We ran HSE06 on silver phosphate in P-43n (+1.6% uniaxial strain along [001]) and found that its calculated bandgap is 1.8 eV.
When zinc-blende CdTe in F-43m is calculated with GLLB-SC, the calculated bandgap is 1.3 eV. Measurements on it find a band gap of 1.5 eV (sphalerite, at Γ).